Relaxed structures from a DFT study of the etch step (*O)2SiF2 + F(g) → (*O)SiF3 + *O• (F• breaking the Si-O back bond, from the Si side) on amorphous SiO2 with 4.1 F per nm²

They can include metastable forms and reference structures, such as a clean host or a free molecule. Learned potentials proposed many of the starting structures, and made any amorphous part.

A slab (F7H6O54Si29, net moment 1 μB), relaxed in r2SCAN+rVV10 with the first 34 atoms held:
96
Lattice="12.0481 0 0 -0.1842 12.0409 0 0 0 25" pbc="T T F"
H 6.495 8.504 6
H 1.397 2.37 6.221
H 5.891 4.253 6.189
H 11.44 11.547 6.235
O 0.269 11.591 6.618
O 0.771 2.226 6.933
O 8.161 3.645 7.092
H 10.633 4.226 7.212
Si 6.606 3.958 7.436
Si 6.571 8.685 7.449
Si 0.771 0.764 7.654
O 7.192 10.182 7.744
H 2.94 4.14 7.884
Si 9.444 3.98 8.027
O 5.941 2.668 8.148
O 7.549 7.546 8.092
O 5.076 8.57 8.086
O 2.237 0.405 8.21
O 6.488 5.182 8.481
O 9.145 0.083 8.704
O 11.695 0.874 8.784
O 9.067 5.368 8.81
O 3.884 10.753 8.875
O 9.703 2.679 8.951
Si 7.654 6.183 8.968
Si 7.948 10.878 9.001
Si 3.326 0.06 9.347
Si 10.2 1.178 9.301
Si 4.285 9.267 9.312
O 8.806 9.659 9.647
O 2.968 8.441 9.835
O 6.863 11.426 10.101
O 5.329 9.28 10.562
O 2.308 11.819 10.685
Si 3.002 4.294 9.333
O 2.947 5.886 9.507
O 4.467 1.171 9.662
Si 5.358 2.523 9.663
O 4.385 3.762 9.981
O 1.809 3.54 10.132
O 7.264 6.476 10.499
Si 2.809 7.035 10.604
O 6.538 2.634 10.786
O 10.379 1.114 10.901
Si 9.191 9.469 11.225
O 1.373 6.802 11.351
O 10.682 9.961 11.542
O 11.747 3.33 11.569
O 4.103 7.051 11.599
O 9.065 3.196 11.739
Si 1.321 3.313 11.663
O 8.98 7.951 11.727
Si 7.122 11.507 11.706
Si 10.481 2.389 11.907
Si 7.626 7.088 11.934
Si 4.958 8.409 11.922
O 7.979 0.885 12.037
Si 7.631 2.46 11.968
Si 2.014 0.273 12.144
O 8.169 10.362 12.093
O 1.917 1.901 12.217
O 0.374 11.702 12.409
O 6.391 7.965 12.526
O 1.806 4.572 12.599
O 5.882 11.379 12.742
Si 1.258 6.098 12.828
O 4.011 9.299 12.87
Si 11.413 10.542 12.866
O 7.903 5.88 12.963
O 2.825 11.676 13.252
O 10.755 1.833 13.387
O 7.143 2.836 13.472
O 0.142 9.27 13.497
O 11.921 5.946 13.707
O 2.027 7.238 13.722
O 10.357 11.256 13.884
Si 3.406 10.334 13.958
Si 8.501 5.685 14.428
Si 1.211 8.484 14.429
Si 5.946 11.411 14.384
Si 10.297 0.719 14.453
F 9.325 4.356 14.452
F 9.424 6.936 14.73
O 8.778 1.079 14.845
Si 7.417 1.947 14.816
O 6.227 0.869 14.94
O 2.303 9.579 14.868
F 7.175 10.556 14.859
O 4.596 10.765 14.948
Si -0.013 6.182 15.343
F 7.386 5.652 15.512
O 0.377 7.739 15.609
F 11.187 0.873 15.737
F 1.12 5.218 15.871
F 7.368 2.912 16.042
O 10.762 5.721 16.268

A slab (F7H6O54Si29, net moment 1 μB), relaxed in r2SCAN+rVV10 with the first 34 atoms held:
96
Lattice="12.0481 0 0 -0.1842 12.0409 0 0 0 25" pbc="T T F"
H 6.495 8.504 6
H 1.397 2.37 6.221
H 5.891 4.253 6.189
H 11.44 11.547 6.235
O 0.269 11.591 6.618
O 0.771 2.226 6.933
O 8.161 3.645 7.092
H 10.633 4.226 7.212
Si 6.606 3.958 7.436
Si 6.571 8.685 7.449
Si 0.771 0.764 7.654
O 7.192 10.182 7.744
H 2.94 4.14 7.884
Si 9.444 3.98 8.027
O 5.941 2.668 8.148
O 7.549 7.546 8.092
O 5.076 8.57 8.086
O 2.237 0.405 8.21
O 6.488 5.182 8.481
O 9.145 0.083 8.704
O 11.695 0.874 8.784
O 9.067 5.368 8.81
O 3.884 10.753 8.875
O 9.703 2.679 8.951
Si 7.654 6.183 8.968
Si 7.948 10.878 9.001
Si 3.326 0.06 9.347
Si 10.2 1.178 9.301
Si 4.285 9.267 9.312
O 8.806 9.659 9.647
O 2.968 8.441 9.835
O 6.863 11.426 10.101
O 5.329 9.28 10.562
O 2.308 11.819 10.685
Si 3.017 4.294 9.329
O 3.016 5.89 9.459
O 4.472 1.164 9.66
Si 5.365 2.514 9.668
O 4.388 3.748 9.988
O 1.811 3.586 10.151
O 7.307 6.434 10.528
Si 2.85 7.019 10.57
O 6.527 2.62 10.813
O 10.333 1.082 10.903
Si 9.191 9.467 11.218
O 1.404 6.788 11.268
O 11.734 3.254 11.539
O 10.676 9.99 11.5
O 4.129 7.031 11.58
O 9.048 3.177 11.742
Si 1.301 3.302 11.665
O 9 7.945 11.701
Si 7.104 11.479 11.709
Si 10.453 2.354 11.908
Si 4.951 8.406 11.914
Si 7.618 2.441 12
Si 7.647 7.1 11.955
Si 1.996 0.278 12.136
O 7.934 0.86 12.083
O 8.167 10.349 12.095
O 1.957 1.912 12.217
O 0.31 11.802 12.34
O 6.394 7.99 12.502
O 1.68 4.57 12.633
Si 1.153 6.111 12.724
O 5.844 11.301 12.713
Si 11.413 10.59 12.804
O 3.957 9.252 12.861
O 7.89 6.006 13.126
O 11.662 6.121 13.269
O 2.723 11.599 13.27
O 10.694 1.832 13.407
O 0.237 9.345 13.355
O 7.192 2.824 13.523
O 1.907 7.158 13.722
O 10.366 11.244 13.871
Si 3.341 10.265 13.966
Si 1.137 8.455 14.366
Si 5.899 11.339 14.356
Si 10.277 0.693 14.467
F 5.879 5.135 14.535
O 9.689 7.405 14.546
Si 7.246 5.897 14.607
Si 11.125 6.627 14.726
Si 7.389 1.876 14.841
F 7.123 10.489 14.846
O 6.188 0.807 14.878
O 8.758 1.016 14.893
O 2.271 9.467 14.898
O 4.541 10.717 14.932
F 6.934 7.281 15.264
O 0.063 7.753 15.382
F 8.252 5.105 15.5
F 11.187 0.845 15.736
F 11.052 5.383 15.673
F 7.274 2.767 16.117
